Simulation summary

| crystal | symmetry | system | theory | remark | result |
|---|---|---|---|---|---|
| tetragonal perovskite barium titanate | - | +2.4% biaxial (100) strain at constant perpendicular cell length | rigid-ion Morse (force field) | doubtful | min. optical phonon freq. at Γ (imag. as negative) 177.1 1/cm |
| ordered MoS₁.₅Se₀.₅ | - | two-dimensional (2D) nanosheet, in-plane εxx = εyy = +0.5% | GFN1-xTB (tight binding) | - | hole conductivity effective mass (directional harmonic mean) 1.259 m_0; E(ε) − E(0) 0.516 meV atom⁻¹; mean in-plane stress (σxx + σyy)/2 (negative in compression) 0.516 N/m |
| Sc2Mo4Al3C3 | Cmcm | -1.6% biaxial strain in the (001) plane | PBE | - | lattice parameter a 9.243 Å; cell length b 5.299 Å; lattice parameter c 13.70 Å; density 5.847 g/cm3; mean nearest-neighbor separation 2.252 Å; min. Al–1NN distance 2.654 Å |
| Ir₂NiCu | P-6m2, no. 187 | - | SevenNet-0 (machine-learned potential) | - | bulk elastic modulus 231 GPa |
| Sb3GaPAs3 | Pmm2 | on the lattice of In3GaPAs3 | PBEsol | - | calculated band gap Eg 0.0 eV |
| mercurous bromide (HgBr) | I4/mmm, no. 139 | - | HSE06@PBE | - | calculated band gap Eg 2.7 eV |
| ScAl₂GaO₆ | R3, no. 146 | - | PBEsol | - | ΘD (elastic) 753.4 K |
| Ge2ZrSiO6 | P4/mmm | on the lattice of Ge2ZrTiO6 | r2SCAN | - | mean nearest-neighbor separation 2.026 Å; average distance from the Si site to its 6 nearest neighbors 1.899 Å |